{"compound": "ZnScAsO", "space_group": "R-3m", "method": "r2SCAN+D3(BJ)", "energy of formation [eV per atom]": -1.9}
{"compound": "ZrTa2AlC2", "space_group": "P63/mmc", "method": "DFT (PBEsol)", "energy of formation [eV per atom]": -0.7}
{"compound": "CaRbSbI6", "space_group": "P312", "method": "SG4", "energy of formation [eV per atom]": -1.1}
{"compound": "CaIn3", "space_group": "Pm-3m", "method": "MS1", "energy of formation [eV per atom]": -0.4}